{"compound": "monoclinic hafnium oxide", "space_group": "P21/c, #14", "system": "substitutional Y on the Hf site complexed with the H interstitial (Y_Hf–H_i), charge +1, spin 1/2, about C1 symmetry, nucleus: Hf with 7 O at 2.04 to 2.23 Å, 2.14 Å from the atom with the most spin", "method": "r2SCAN on HSE06 geometries", "remark": "the isotropic part lacks core polarization", "isotropic hyperfine coupling constant of ¹⁷⁷Hf [MHz]": -17.2, "axial part (A∥ − A_iso)/2 of the ¹⁷⁷Hf hyperfine tensor [MHz]": -0.65}